Computed values

Within PET-OMat-S (machine-learned potential), BiTaTi2 (space group P4/mmm) is found to have a formation energy from the elements of -0.07 eV per atom.

AuNa3O (space group Pm-3m) was studied in MACE-MPA-0 (machine-learned potential), where its formation energy from the elements equals -0.88 eV per atom.

MoSe3 (space group Im-3) was studied in DFT-PBEsol, where its formation energy from the elements equals -0.32 eV per atom.

AuAsSe (space group Cm) was studied in HSE06+D3(BJ), where its formation energy from the elements equals 0.10 eV per atom.

Within DFT-r2SCAN, LiC2O2 (space group C2/m) is found to have a formation energy from the elements of -1.17 eV per atom.

RuNb2Ti2 (space group I4/mmm) was studied in SCAN (remark: doubtful: it includes the strain energy of another functional's geometry), where its formation energy from the elements equals -0.34 eV per atom.

Within DFT (LDA), In3BP4 (space group Pmm2) is found to have a formation energy from the elements of -0.08 eV per atom.

Within DFT-r2SCAN, Rh2PtIn (space group P4/mmm) is found to have a formation energy from the elements of -0.28 eV per atom.